DFT results

Task: estimate the r²SCAN result for AlYGeO₅ (space group No. 55).
Answer: energy relative to the most stable decomposition products 16 meV atom⁻¹ and cohesive energy 6.22 eV/atom

Q: What does r²SCAN give for C40 TaGe₂ (remark: with spin-orbit coupling)?
A: The energy relative to the most stable decomposition products is 33 meV atom⁻¹.

Q: What does HSE give for PbSr₂TeO₆ (space group No. 12) (remark: with spin-orbit coupling)?
A: The energy relative to the most stable decomposition products is 45 meV atom⁻¹.

Task: estimate the r2SCAN+rVV10 result for InRb₂Ge₄As₇ (space group No. 8).
Answer: energy relative to the most stable decomposition products -1 meV atom⁻¹